formula  system  theory  remark  ΔE_elec of reaction [eV]  reaction free energy ΔG(T = 200 °C, pi = 1 bar for each gas) [eV]  reaction free energy ΔG(T = 300 °C, pi = 1 bar for each gas) [eV]  reaction free energy ΔG(T = 400 °C, pi = 1 bar for each gas) [eV]
reaction Sc(acac)3(g) + SiH2Cl2(g) → ScSi(s) + 9/4 CH3C(O)CHCCH2(g) + 15/4 CO(g) + 15/4 H2(g) + 2 HCl(g)  acac: acetylacetonate  RPBE//rev-vdW-DF2  this method missed its lab check, putting depositions too far uphill  14.42  6.14  4.68  3.23
reaction Ru(CH2CHCHCH2)(PhEt)(g) + 4 CH3CH(CH3)OH(g) → Ru(s) + 4 CH3C(CH3)O(g) + 6 C2H4(g)  PhEt: ethylbenzene  r2SCAN+rVV10//rev-vdW-DF2  this method missed its lab check, putting depositions too far uphill  4.52  -0.43  -1.34  -2.23
reaction WH2Cp2(g) + 10 H2O(g) → W(s) + 10 CO(g) + 16 H2(g)  -  rev-vdW-DF2  this method missed its lab check, putting depositions too far uphill  15.34  2.59  0.61  -1.41
reaction Co(iPr-dad)2(g) + Al(CH3CH(CH2)CH3)3(g) → CoAl(s) + 3 CH3C(CH2)CH3(g) + 4 CH3CCH(g) + 4 HCN(g) + 15/2 H2(g)  iPr-dad: 1,4-diisopropyl-1,4-diazabutadiene  RPBE//rev-vdW-DF2  this method missed its lab check, putting depositions too far uphill  13.31  -1.05  -3.54  -6.04